crystal & space group & case & method & remark & lanthanum-139 principal hyperfine constant closest to zero [MHz] & ¹³⁹La A-tensor principal component (intermediate in magnitude) [MHz] & ¹³⁹La A-tensor principal component (largest in magnitude) [MHz] \\
\hline
hexagonal La2O3 & P-3m1 & Ti on La's site, charge +2, spin 1/2, about Cs symmetry, nucleus: La with 7 O at 2.33 to 2.76 Å, 2.76 Å from the atom with the most spin, mean of 2 alike & HSE06 hybrid DFT & the isotropic part lacks core polarization & -10.3 & -12.2 & -14.7 \\